First-principles data

Calculations on a (10-10)-oriented surface of MgScPd$_4$Ga$_2$ (space group R-3m, No. 166) (5.1 Å thin film) with optPBE-vdW yield a N(E) within ~0.2 eV of E$_F$ of 0.495 states/eV per atom.
With DD-RSH-CAM, we obtain for ZnB4O7 (space group Cmcm) a calculated largest energy gap near the Fermi level of 9.966 eV and a calculated HOMO-LUMO gap of 9.966 eV.
With HSE06, we obtain for a neutral zinc self-interstitial (Zn$_\text{i}$) in Y$_2$ScZn (space group P4mm, No. 99) (pure-element reservoirs, 32-atom supercell) (remark: doubtful: it includes the strain energy of another functional's geometry) a formation enthalpy of 0.64 eV.
Calculations on MnFeIr$_4$Ga$_8$ (space group C2/m, No. 12) with r2SCAN yield a bulk modulus of 167 GPa.
With PBEsol, we obtain for Ti4VPd3 (space group P4/mmm) a formation energy of -0.42 eV per atom.
With HSE06, we obtain for a (11-20)-oriented surface of TiV$_2$C$_2$ (space group R-3m, No. 166) (5.9 Å thin film) (remark: doubtful: it includes the strain energy of another functional's geometry) a γ$_{surf}$ of 3.54 J/m2.
Calculations on the (100) surface of ZrTiZnGa (space group I-4m2) (8.3 Å film) with PBEsol yield a N(E) within ~0.2 eV of E$_F$ of 1.023 states/eV per atom.
With PBEsol, we obtain for a neutral B interstitial in Pd5In (space group R32) (24-atom cell, Pd-rich) (remark: doubtful) a formation enthalpy of -0.11 eV.
Calculations on calcium substituting for indium (Ca$_\text{In}$) in indium(III) antimonide (space group P3m1, No. 156) (substitution level 1/18) with PBEsol yield a cell parameter a of 4.613 Å, a lattice constant c of 7.618 Å, a doped-site bond distance d$_{avg}$, averaged over the 4 nearest neighbours of 2.999 Å and an atomic volume change ΔΩ/Ω$_0$ of 1.148 %.
Calculations on a neutral lanthanum-on-zirconium antisite (La$_\text{Zr}$) in LaZr$_2$Ir$_2$ (space group I4/mmm, No. 139) (pure-element reservoirs, 25-atom supercell) with vdW-DF-C09 (remark: doubtful: it includes the strain energy of another functional's geometry) yield a formation enthalpy of 1.14 eV.
Calculations on BaSrZn$_2$O$_4$ (space group Amm2, No. 38) with MS1 yield a volume per atom of 14.9 Å3/atom.
Calculations on a (11-20)-oriented surface of Ti$_2$PBi (space group P6$_3$/mmc, No. 194) (5.4 Å thin film) with r2SCAN yield a mean nearest-neighbour distance of 2.466 Å, a geometric slab thickness excluding atomic radii of 4.417 Å and a closest atom–atom distance of 2.324 Å.
Calculations on Ir$_2$BiO$_6$ (space group P-31m, No. 162) with SevenNet-0 (machine-learned potential) (remark: not the ground state) yield a formation energy of -0.93 eV per atom.
With HSE06, we obtain for InAl$_4$As$_2$Sb$_3$ (space group Cm, No. 8) an average nearest-neighbor distance around As (CN = 4) of 2.510 Å.
Calculations on a (001)-oriented surface of Ba$_2$CuP$_2$O$_8$ (space group C2/m, No. 12) (13.2 Å thin film) with HISS (remark: not the ground state) yield a magnetic moment per atom of 0.08 μ_B/atom.
Calculations on neutral helium at an interstitial site (He$_\text{i}$) in CrMnSb$_2$O$_8$ (space group Cmmm, No. 65) (24 atoms/cell) with r2SCAN (remark: not the ground state) yield a maximum host-atom displacement of 0.288 Å.